Simulation summary

According to WC, the (110) surface of MnFe3PtNi3 in P4mm (5.5 Å film) has a D(E) averaged from about 0.2 eV below to about 0.2 eV above E$_{F}$ of 0.901 states/eV per atom, a spin polarization P close to the Fermi level of -56.99 % and a largest local magnetic moment (spin contribution) of 4.093 μB.
At the HSE06 level, ordered In$_{0.75}$Ga$_{0.25}$Te (11$\bar{2}$0) in R$\bar{3}$m, #166 (t$_{film}$ = 6.4 Å) shows a D(E) averaged from about 0.2 eV below to about 0.2 eV above E$_{F}$ of 0.139 states/eV per atom.
At the r2SCAN level, Rh5Zn4Si in P4/mmm shows a D(E) averaged from about 0.2 eV below to about 0.2 eV above E$_{F}$ of 0.354 states/eV per atom.
According to HSE06, CaCuPtGe$_{2}$ (100) in I$\bar{4}$m2, #119 (t$_{film}$ = 4.2 Å) has a D(E) averaged from about 0.2 eV below to about 0.2 eV above E$_{F}$ of 0.338 states/eV per atom.
At the r2SCAN level, Nb$_{2}$CuSi$_{2}$ (100) in Immm, #71 (t$_{film}$ = 5.5 Å) shows a D(E) averaged from about 0.2 eV below to about 0.2 eV above E$_{F}$ of 1.031 states/eV per atom.
At the SOGGA level, ordered In$_{0.6}$Al$_{0.4}$P (100) in C2/m, #12 (t$_{film}$ = 16.2 Å) (remark: doubtful) shows a D(E) averaged from about 0.2 eV below to about 0.2 eV above E$_{F}$ of 0.295 states/eV per atom.
At the HSE06 level, Ba$_{6}$IrO$_{2}$ in C2/m, #12 shows a D(E) averaged from about 0.2 eV below to about 0.2 eV above E$_{F}$ of 0.580 states/eV per atom.
According to HSE06, NiSnSb$_{2}$ (11$\bar{2}$0) in P3m1, #156 (t$_{film}$ = 4.1 Å) has a D(E) averaged from about 0.2 eV below to about 0.2 eV above E$_{F}$ of 0.449 states/eV per atom.
According to MGGAC, a (11-20) film of NiAuIn2 (about 8 Å thick) has a D(E) averaged from about 0.2 eV below to about 0.2 eV above E$_{F}$ of 0.404 states/eV per atom.
According to r2SCAN+rVV10, the (11-20) surface of Sc4Cu2ZnAl in R-3m (11.6 Å film) has a D(E) averaged from about 0.2 eV below to about 0.2 eV above E$_{F}$ of 0.795 states/eV per atom.
According to r2SCAN, RuRh$_{3}$ (110) in P4/mmm, #123 (t$_{film}$ = 3.8 Å) has a D(E) averaged from about 0.2 eV below to about 0.2 eV above E$_{F}$ of 1.932 states/eV per atom.
According to HSE06, a slab model of the (010) surface of RuIrCo$_{3}$ (approximately 7 Å thick, indexed in the ordered unit cell, with Rh on the outermost Co sites) has a D(E) averaged from about 0.2 eV below to about 0.2 eV above E$_{F}$ of 0.664 states/eV per atom, a spin polarization P close to the Fermi level of -14.87 % and a largest local magnetic moment (spin contribution) of 2.263 μB.